With hybrid DFT (HSE06), we obtain for ordered In₀.₄Ga₀.₄Al₀.₂As₀.₄Sb₀.₆ (No. 8) a hole effective mass mh* harmonically averaged over directions of 0.107 m_e and an energy of mixing ΔE_mix (reference states: Ga₄AlAs₂Sb₃ and In₄AlAs₂Sb₃, both in space group Cm) of 4.094 meV/atom.